ScHf₂NbC₃N [R3m] was studied in r2SCAN, where its formation energy equals -1.24 eV atom⁻¹. The (0001) face of CdZnO(OH)F [R3̄m] was studied in r2SCAN+rVV10, where its semilocal ionisation potential IP = E_vac − EV equals 8.24 eV and its χ (semilocal DFT) equals 6.31 eV. The (001) face of Li₂MgSiTe₄ [I4̄2m] was studied in r2SCAN+rVV10, where its surface energy equals 0.42 J/m². The (114) surface of Ac3Ni4Rh2B6C3 [I4/mmm] (no spin) was studied in PBEsol, where its surface energy equals 1.49 J/m². Zr₁₂ZnAl₃ [Im3̄m] was studied in r2SCAN, where its bulk modulus equals 101 GPa. RuO4 [C2/c] was studied in r2SCAN+U, where its theoretical lowest direct bandgap equals 2.74 eV and its theoretical band gap with SOC equals 2.68 eV. Within r2SCAN, the (212) surface of TaHg2Ga [P4/mmm] is found to have a surface energy of 0.62 J/m². PbThCl₆ [P3̄1c] was studied in r2SCAN+rVV10, where its density ρ equals 4.35 g cm⁻³, its energy above the convex hull of competing phases equals 75 meV/atom and its E_coh equals 4.26 eV atom⁻¹.